At the HSE06 hybrid DFT level, K2AgAs (space group #63) shows a net spin moment of 0.00 Bohr magnetons per atom. At the r2SCAN meta-GGA level, Y2GaP (space group Cmcm) shows a mass density of 4.90 g/cm³, an energy relative to competing phases of 12 meV per atom, a cohesive energy of 4.92 eV per atom and a N(EF) of 0.41 per eV per atom. According to HSE06 hybrid DFT, neutral V_O in delafossite LuAgO2 (space group #166) has a ΔM_tot per vacancy of 0.00 μ_B. At the r2SCAN meta-GGA level, LaNi2Rh3 (30-31) (space group #191) (without spin polarization) shows an electron work function of 3.99 eV. At the r²SCAN+rVV10 level, MnGe2Se4 (100) (space group #8) shows a surface energy per unit area of 0.17 J/m2. At the r²SCAN+rVV10 level, ZrAuGa2 (space group #123) shows a volume of 17.2 Å³/atom. At the GGA-PBEsol level, Zr4Ni2N (100) (space group #227) (without spin polarization) shows a surface energy per unit area of 2.25 J/m2. At the GW (G₀W₀@r²SCAN) level, TbSb3Se6 (space group P21/m) (start: r²SCAN) (remark: 4f levels left out) shows a computed electronic band gap of 1.14 eV. According to PBE0, Ba4CaCrSi8B4O28 (space group #42) has a volume of 13.3 Å³/atom. According to BEEF-vdW, on RPBE's structures, Ta4BTe8 (110) (space group #55) (remark: relaxed again to an a axis 9% longer than its try's) has a BEEF-vdW hydrogen adsorption energy E_ads of 0.00 eV, a BEEF-vdW sulfur adsorption energy E_ads of 0.04 eV and a hydrogen adsorption energy minus sulfur adsorption energy with the BEEF-vdW functional of -0.04 eV. At the the study of a molecule's splitting in DFT (r²SCAN, on a path from the gas that only a learned potential relaxed) level, the (11-3) surface of TmPt3Si2 (space group C2/m) (remark: on (11−3)) shows an energy barrier for dissociating gaseous H2S on the surface (r²SCAN) of 0.00 eV. At the r2SCAN meta-GGA level, PrCo12B6 (space group R-3m) shows a ΔHf of -0.24 eV per atom.